[PBEsol on HSE06 geometries] tetragonal rutile SnO2, Sn-site Zn, charge -1, spin 1/2, about Cs symmetry, nucleus: Sn with 6 O at 1.99 to 2.16 Å, 2.16 Å from the atom with the most spin (remark: the isotropic part lacks core polarization): isotropic ¹¹⁹Sn hyperfine coupling a = 152 MHz, axial ¹¹⁹Sn hyperfine coupling b (A∥ = a + 2b) = 3.93 MHz
[LAK on r2SCAN geometries] amorphous In-Ga-Zn oxide (In:Ga:Zn = 1:3:6), Ga atom (bonded to 4 O; to 5 O without the defect; 3.36 Å from the defect) at interstitial H (charge -1; as a hydroxyl; nearest metals Zn at 2.5 Å, Zn at 2.6 Å, In at 2.7 Å, In at 2.8 Å and In at 3.1 Å) (remark: such values missed their lab check; a learned potential made the glass; metals trap two of the electrons, and in HSE06 such forms are almost never as stable as charge +1): quadrupole coupling C_Q of ⁷¹Ga = -15.0 MHz
[RPBE//r2SCAN+rVV10] Ti(0001) with 7.6 F/nm² on the terrace, etch step *TiF2 + *F → TiF3(g) (the Ti is an adatom, and takes F from the terrace), 1.19 nm² surface cell (remark: not checked against measurements; a higher saddle may lie on the way; its electronic state is in doubt; r2SCAN+rVV10's magnetism here may be an artefact; the open-shell product is less sure): overall barrier (largest rise from any state to a later one, desorption included) = 2.55 eV
[rev-vdW-DF2] adsorbed Ti(N(CH3)2)2(NH3)Cl2 → adsorbed Ti(N(CH3)2)2(NH3)Cl + adsorbed Cl on a mixed-terminated (N/Ti) TiN(100) slab (remark: this method missed its lab check; the top lies below the separated reactants or products): activation barrier from the adsorbed reactant = 0.98 eV
[r2SCAN+rVV10//rev-vdW-DF2] reaction chd* → cyclo[CH2CHCHCHCHCH]* + H* on Ru(0001) precovered with 1.3 dmbd per nm², 1.59 nm² cell, chd: 1,3-cyclohexadiene, dmbd: 2,3-dimethylbutadiene (remark: the same calculation in rev-vdW-DF2 missed its lab check on clean surfaces' barriers; the clean surface's cell may differ in width): energy of the transition state less that on the clean surface, both relative to the gas = 0.38 eV
[r²SCAN] glassy Ga2O3, O atom (bonded to 4 Ga; to 3 Ga without the defect; 2.29 Å from the defect) at interstitial H (charge -1; as H on metal; nearest metals Ga at 1.6 Å, Ga at 1.8 Å, Ga at 2.8 Å, Ga at 2.8 Å and Ga at 3.0 Å) (remark: not checked against measurements; a learned potential made the glass; usually not the lowest form at this charge; includes a lasting rearrangement of the glass; without the cell's charged background, about 0.2 eV higher per unit of positive charge; with the core hole its sign may differ): initial-state O 1s binding-energy shift (relative to its element's mean in the defect-free film) = 0.16 eV, initial-state O 1s binding-energy shift (relative to the same atom without the defect) = 0.07 eV
[r2SCAN ΔSCF on HSE06 geometries] SiO2 over Si3N4, Si atom (bonded to 3 O at 1.59 to 1.83 Å and 1 N at 1.67 Å; 2.5 Å from the defect's centre; 1.2 Å into the amorphous SiO2 from the interface) at an O vacancy (charge +2; 0.2 Å into the amorphous SiO2 from the interface) in a stack (remark: atoms' shifts narrowly missed their lab check; one small model of the interface; the defect has rebonded away from its first site; a final state kept from drawing electrons into an empty level; the frozen core made Si's shifts 12% too large in test molecules): core-level Si 2p binding-energy shift (relative to the same atom without the defect) = 1.96 eV
[r²SCAN] one additional F atom incorporated in an amorphous W4N matrix, single-cell value, site of lowest energy, neighbors W (2.11 Å), W (2.12 Å), W (2.27 Å) (remark: a most stable site has a host atom moved to another place, and a lower one may have been missed; a learned potential made the glass): Bader charge of F = -0.77 e, rough partial volume of F = 13.2 Å³, largest displacement of a host atom (one of N) = 1.60 Å